## Gd3Si2O8Br in Ima2
r2SCAN shifted to the HSE06 gap results
refractive index for 589 nm light polarised parallel to the a-axis: 1.84
refractive index for 589 nm light polarised parallel to the b-axis: 1.85
n (E ∥ c, λ = 589 nm): 1.84

## MnBi2F8 in C2/m
r2SCAN+U shifted to the HSE06 gap results
real part of the refractive index at 589 nm with the electric field 55° off the a axis: 1.83
n(589 nm) at 7° from the b axis: 1.85
refractive index at 35° from [001] at a wavelength of 589 nm: 1.85

## CaLi2GeBr6 in C2/c
r2SCAN+rVV10 shifted to the HSE06 gap results
real part of the refractive index at 589 nm with the electric field 9° off the a axis: 1.97
refractive index for 589 nm light polarised parallel to the b-axis: 1.98
refractive index approximately perpendicular to (001) at a wavelength of 589 nm: 2.02

## TaYON2 in Pnma
r2SCAN shifted to the HSE06 gap results
refractive index for 589 nm light polarised parallel to the a-axis: 3.82
refractive index for 589 nm light polarised parallel to the b-axis: 2.61
n (E ∥ c, λ = 589 nm): 3.34

## K2CaNpTe4 in P2/m
r2SCAN+rVV10 shifted to the HSE06 gap results
real part of the refractive index at 589 nm with the electric field 37° off the a axis: 2.49
refractive index at 19° from [001] at a wavelength of 589 nm: 2.66
refractive index for 589 nm light polarised parallel to the b-axis: 2.92

## InCaKCl6 in P-31c
r2SCAN+rVV10 shifted to the HSE06 gap results
no(589 nm): 1.69
n (E ∥ c, λ = 589 nm): 1.68

## HgMnCl6 in R-3m
r2SCAN+U+rVV10 shifted to the HSE06 gap results
no(589 nm): 2.68
n (E ∥ c, λ = 589 nm): 2.19

## NH4BeF3 (ammonium trifluoroberyllate) in P2_1/c
r2SCAN+rVV10 shifted to the HSE06 gap results
refractive index at 29° from [001] at a wavelength of 589 nm: 1.36
refractive index for 589 nm light polarised parallel to the b-axis: 1.36
real part of the refractive index at 589 nm with the electric field 54° off the a axis: 1.37
measured: NH4BeF3 (phase not stated): refractive index = 1.34 (at 589 nm)

## (NH4)2Be2NiF8·6H2O in P21/c
r2SCAN+U+rVV10 shifted to the HSE06 gap results
refractive index for 589 nm light polarised parallel to the a-axis: 1.41
refractive index for 589 nm light polarised parallel to the b-axis: 1.42
index of refraction at 589 nm for light polarized perpendicular to the ab-plane: 1.42

## TiCr7O12 in P1
r2SCAN+U shifted to the HSE06 gap results
real part of the refractive index at 589 nm with the electric field 38° off the a axis: 2.45
refractive index at 5° from [001] at a wavelength of 589 nm: 2.62
n(589 nm) at 38° from the b axis: 2.75

## InBi2S4I in C2/m
r2SCAN shifted to the HSE06 gap+SOC results
refractive index at 25° from [001] at a wavelength of 589 nm: 3.53
refractive index for 589 nm light polarised parallel to the b-axis: 3.77
real part of the refractive index at 589 nm with the electric field 50° off the a axis: 4.01

## SnAl2Br8 in C2/m
r2SCAN+rVV10 shifted to the HSE06 gap results
refractive index for 589 nm light polarised parallel to the b-axis: 1.91
refractive index at 30° from [001] at a wavelength of 589 nm: 1.99
real part of the refractive index at 589 nm with the electric field 23° off the a axis: 2.02

## HgCuSBr in Pmma
r2SCAN+rVV10 shifted to the HSE06 gap results
refractive index for 589 nm light polarised parallel to the a-axis: 3.08
refractive index for 589 nm light polarised parallel to the b-axis: 2.49
n (E ∥ c, λ = 589 nm): 2.66

## Sc2CaTe4 in P2/m
r2SCAN+rVV10 shifted to the HSE06 gap results
refractive index approximately perpendicular to (001) at a wavelength of 589 nm: 3.30
refractive index for 589 nm light polarised parallel to the b-axis: 3.94
real part of the refractive index at 589 nm with the electric field 6° off the a axis: 4.28

## PuAg3Li2O6 in C2/m
r2SCAN shifted to the HSE06 gap results
refractive index for 589 nm light polarised parallel to the a-axis: 3.21
refractive index for 589 nm light polarised parallel to the b-axis: 3.27
index of refraction at 589 nm for light polarized perpendicular to the ab-plane: 3.76

## TlNbO8P2 in P2_1/c
r2SCAN shifted to the HSE06 gap results
refractive index for 589 nm light polarised parallel to the b-axis: 1.82
n(589 nm) for E ⊥ bc: 1.84
n (E ∥ c, λ = 589 nm): 1.90

## La2Se2S in Ibam
r2SCAN+rVV10 shifted to the HSE06 gap results
refractive index for 589 nm light polarised parallel to the a-axis: 2.77
refractive index for 589 nm light polarised parallel to the b-axis: 2.83
n (E ∥ c, λ = 589 nm): 2.80

## ReCuF6 in Cc
r2SCAN shifted to the HSE06 gap results
refractive index nearly perpendicular to (100) at a wavelength of 589 nm: 2.84
refractive index for 589 nm light polarised parallel to the b-axis: 3.08
refractive index at 4° from [001] at a wavelength of 589 nm: 3.45

## Mo3Zn2O8 in P6_3mc
r2SCAN+U shifted to the HSE06 gap results
no(589 nm): 3.01
n (E ∥ c, λ = 589 nm): 2.35

## PbKHF6 in P1
r2SCAN shifted to the HSE06 gap results
refractive index at 31° from [001] at a wavelength of 589 nm: 1.46
real part of the refractive index at 589 nm with the electric field 59° off the a axis: 1.49
n(589 nm) at 43° from the b axis: 1.54

## ScTlGeCl6 in P312
r2SCAN+rVV10 shifted to the HSE06 gap results
no(589 nm): 2.04
n (E ∥ c, λ = 589 nm): 1.98

## SnPaGaO6 in P-31c
r2SCAN shifted to the HSE06 gap results
no(589 nm): 2.03
n (E ∥ c, λ = 589 nm): 2.02

## NbMg2BO6 in Pnma
r2SCAN shifted to the HSE06 gap results
refractive index for 589 nm light polarised parallel to the a-axis: 1.89
refractive index for 589 nm light polarised parallel to the b-axis: 1.98
n (E ∥ c, λ = 589 nm): 1.92

## ZrAgKF6 in P312
r2SCAN shifted to the HSE06 gap results
no(589 nm): 1.47
n (E ∥ c, λ = 589 nm): 1.44

## MgLiCsS2 in C2/m
r2SCAN+rVV10 shifted to the HSE06 gap results
refractive index for 589 nm light polarised parallel to the b-axis: 2.00
refractive index at 24° from [001] at a wavelength of 589 nm: 2.00
real part of the refractive index at 589 nm with the electric field 54° off the a axis: 2.01

## V5Cs2O13 in I4mm
r2SCAN+U shifted to the HSE06 gap results
no(589 nm): 2.08
n (E ∥ c, λ = 589 nm): 2.07

## ZrEuF7 in P2_1
r2SCAN shifted to the HSE06 gap results
real part of the refractive index at 589 nm with the electric field 11° off the a axis: 1.43
refractive index for 589 nm light polarised parallel to the b-axis: 1.44
refractive index at 24° from [001] at a wavelength of 589 nm: 1.45

## C18H8O2S2 in P21/c
r2SCAN+rVV10 shifted to the HSE06 gap results
refractive index at 29° from [001] at a wavelength of 589 nm: 1.96
refractive index for 589 nm light polarised parallel to the b-axis: 2.29
real part of the refractive index at 589 nm with the electric field 37° off the a axis: 3.52

## VMnFr2S4 in C2/c
r2SCAN+rVV10 shifted to the HSE06 gap results
real part of the refractive index at 589 nm with the electric field 7° off the a axis: 2.10
refractive index approximately perpendicular to (001) at a wavelength of 589 nm: 2.14
refractive index for 589 nm light polarised parallel to the b-axis: 3.03

## KFeO2 (potassium ferrite) in Pbca
r2SCAN+U shifted to the HSE06 gap results
refractive index for 589 nm light polarised parallel to the a-axis: 1.88
refractive index for 589 nm light polarised parallel to the b-axis: 1.88
n (E ∥ c, λ = 589 nm): 1.89

## KSbS3 in P21
r2SCAN+rVV10 shifted to the HSE06 gap results
refractive index for 589 nm light polarised parallel to the b-axis: 2.43
refractive index at 20° from [001] at a wavelength of 589 nm: 2.57
real part of the refractive index at 589 nm with the electric field 22° off the a axis: 2.86

## OsFr2O3 in P6_3/mmc
r2SCAN+rVV10 shifted to the HSE06 gap results
no(589 nm): 1.87
n (E ∥ c, λ = 589 nm): 1.82